Calculated properties

We ran ωB97X-D3(BJ) on gaseous SiF3OCH3 and found that its magnitude of the dipole moment is 2.51 D.

When gaseous ICl2 (name: iodine dichloride) is calculated with ωB97M-V without VV10//ωB97X-D3(BJ), the permanent electric dipole moment is 1.02 D.

We ran rev-vdW-DF2 on gaseous Ga2(C7H8NO)2(Me)4 (C7H8NO has SMILES CC([O-])c1ccccn1) (from the crystal with space group P2/c, 2 formula units per primitive cell) and found that its dipole moment magnitude is 1.69 D, its d$_{avg}$(Ga–N) is 2.300 angstrom, its d$_{avg}$(Ga–O) is 2.045 angstrom and its d$_{avg}$(Ga–C) is 1.982 angstrom.

When the Ga–Lu pair (neutral atoms, isolated) (sign convention: + for a positive Lu end, state: lowest found) is calculated with scalar-relativistic r2SCAN, the net electric dipole at a pair distance of 0.8 Å is 3.97 D, the net electric dipole at a pair distance of 0.9 Å is 5.09 D, the net electric dipole at a pair distance of 1 Å is 6.17 D, the net electric dipole at a pair distance of 1.1 Å is 6.33 D, the net electric dipole at a pair distance of 1.2 Å is 6.38 D and the net electric dipole at a pair distance of 1.3 Å is 6.38 D.

We ran ωB97M-V without VV10//ωB97X-D3(BJ) on gaseous ZrO(OH)2 (name: dihydroxooxozirconium) and found that its permanent electric dipole moment is 2.64 D.

When gaseous PH2(iPr) is calculated with PBE0-D3(BJ), the permanent electric dipole moment is 1.33 D, the highest occupied molecular orbital eigenvalue, ε$_{HOMO}$ is -7.08 eV, the computed ΔE$_{HOMO}$-LUMO is 6.82 eV, the zero-point energy (ZPE) is 292.7 kJ/mol, the standard absolute molar entropy, 298 K is 323 J/(mol K) and the calculated harmonic wavenumber of the strongest IR absorption band is 2390 cm^-1.

We ran ωB97M-V without VV10//ωB97X-D3(BJ) on gaseous Mo(C2H4)(CO)5 (name: pentacarbonyl(ethylene)molybdenum) and found that its permanent electric dipole moment is 2.43 D.

When gaseous HfCp2 (name: bis(cyclopentadienyl)hafnium) is calculated with ωB97M-V without VV10//ωB97X-D3(BJ) (remark: a ground state's spin is unsure), the permanent electric dipole moment is 0.17 D.